* InCuSiS₄ (space group I4̄, No. 82), Cu-site Mg, in the growth that favours it most: r2SCAN with HSE06 band edges charge-state +1 formation energy (E_F at the VB maximum) -0.92 eV, charge-state -1 formation energy (E_F at the VB maximum) 4.04 eV
* AuAsO₄ (space group C2/c, No. 15), O-site C, site 8f at 0.02 0.23 0.07: DFT-HSE06 trap level E_t − E_v (2+/0) 0.83 eV, trap depth E_c − E_t (2+/0) 2.89 eV